Computed values

We ran PBEsol on As2Ba2Mg (100) (Cmc2_1, #36) (thickness t = 4.5 Å) and found that its surface energy per unit area is 0.62 J m-2. We ran PBEsol on Mg3S2Se (100) (Immm, #71) (thickness t = 3.7 Å) and found that its surface energy per unit area is 0.69 J m-2. We ran r2SCAN+rVV10 on the (110) surface of SrFeN2 (P21/c) (8.8 Å film) (remark: doubtful: it includes the strain energy of another functional's geometry) and found that its surface energy per unit area is 1.12 J m-2. We ran HSE12s+SOC on fluorite-type PtSn2 (110) (Fm-3m, #225) (thickness t = 4.6 Å) (remark: doubtful: it includes the strain energy of another functional's geometry) and found that its surface energy per unit area is 0.80 J m-2. We ran MACE-MPA-0 (machine-learned potential) on the (11-20) surface of MgYPt2Si2 (P-3m1) (6.3 Å film) and found that its surface energy per unit area is 1.28 J m-2. When the (110) surface of MgSc5Ir4 (P4/mmm) (4.4 Å film) is calculated with HISS (remark: doubtful: it includes the strain energy of another functional's geometry), the surface energy per unit area is 1.72 J m-2. We ran MACE-MPA-0 (machine-learned potential) on ThCr2Si2-type As2BaRu2 (101) (I4/mmm, #139) (thickness t = 7.8 Å) and found that its surface energy per unit area is 1.10 J m-2. We ran vdW-DF2 on MoNiP (110) (Pnma, #62) (thickness t = 9.2 Å) (remark: doubtful: it includes the strain energy of another functional's geometry) and found that its surface energy per unit area is 1.21 J m-2. We ran r²SCAN on AlMnPt2 (110) (P4/mmm, #123) (thickness t = 16.1 Å) (remark: not the ground state) and found that its surface energy per unit area is 1.73 J m-2. We ran r²SCAN on the (10-11) surface of V2Mo3 (R-3m) (3.6 Å film) and found that its surface energy per unit area is 3.17 J m-2. When Co3Si (100) (I4/mmm, #139) (thickness t = 3.5 Å) is calculated with HSE06 (remark: doubtful: it includes the strain energy of another functional's geometry), the surface energy per unit area is 1.04 J m-2. When the (11-20) surface of InSbSnS (R3m) (4.8 Å film) is calculated with r²SCAN, the surface energy per unit area is 0.29 J m-2. We ran N12-SX on AgBaNaSe4Sn (100) (I-4, #82) (thickness t = 7.4 Å) (remark: doubtful: it includes the strain energy of another functional's geometry) and found that its surface energy per unit area is 0.19 J m-2. We ran PBEsol on Ag2W5 (110) (C2/m, #12) (thickness t = 13.1 Å) and found that its surface energy per unit area is 2.88 J m-2. When Nb2Si (100) (I4/mcm, #140) (thickness t = 12.3 Å) is calculated with r²SCAN, the surface energy per unit area is 3.10 J m-2. When the (101) surface of HfNb2Si2 (P4/mbm) (10.8 Å film) is calculated with r2SCAN+SOC (remark: doubtful: it includes the strain energy of another functional's geometry), the surface energy per unit area is 2.72 J m-2. When La2NiSn4 (010) (Amm2, #38) (thickness t = 6.8 Å) is calculated with HSE06 (remark: doubtful: it includes the strain energy of another functional's geometry), the surface energy per unit area is 1.15 J m-2. We ran WC on Ag2AuF6Ga (010) (C2/m, #12) (thickness t = 12.8 Å) (remark: doubtful: it includes the strain energy of another functional's geometry) and found that its surface energy per unit area is 0.31 J m-2. When CTiV2 (010) (Cmcm, #63) (thickness t = 4.3 Å) is calculated with rMS-RPBEl (remark: doubtful: it includes the strain energy of another functional's geometry), the surface energy per unit area is 2.58 J m-2. When AuBiCuIn (11-20) (P3m1, #156) (thickness t = 4.3 Å) is calculated with LDA (remark: doubtful: it includes the strain energy of another functional's geometry), the surface energy per unit area is 0.83 J m-2. We ran HSE06 on the (100) surface of In3SbTe2 (Immm) (8.6 Å film) (remark: doubtful: it includes the strain energy of another functional's geometry) and found that its surface energy per unit area is 0.31 J m-2. When the (010) surface of Fe2Pt2PdNi (Cm) (5.7 Å film) is calculated with PBEsol, the surface energy per unit area is 2.37 J m-2. When AsAuSn (100) (C2, #5) (thickness t = 16.7 Å) is calculated with HISS (remark: doubtful: it includes the strain energy of another functional's geometry), the surface energy per unit area is 0.61 J m-2. We ran r²SCAN on AlAu4Y5 (101) (P4/mmm, #123) (thickness t = 10.5 Å) and found that its surface energy per unit area is 1.39 J m-2.